First-principles data

orthorhombic VNbO5 (space group Pnma), (010) slab | r2SCAN+rVV10 | surface energy γ: 0.91 J/m^2
tetragonal VLaKO4 (space group P4/nmm), (001) slab | DFT-r2SCAN | surface energy γ: 0.18 J/m^2